DFT (r2SCAN) run on Y-Co-Ga compound Y2CoGa8 [No. 123] finished: √⟨v_F²⟩ = 7.16 10⁵ m/s, plasma energy ratio max(ħω_p)/min(ħω_p) = 1.73